First-principles data

Q: What does spin-polarised G0W0@HSE06 (with r2SCAN+U's spin-orbit coupling added) give for CuMnAsO4 (space group Cmcm) (start: HSE06)?
A: The E_g (HSE06+G0W0+SOC) is 2.39 eV, the conduction-band-edge exchange splitting ΔE_ex (G₀W₀/HSE06 + SOC) is 0.00 eV and the energy of the lowest unoccupied d state above the CBM (G0W0 on HSE06, with SOC) is 2.79 eV.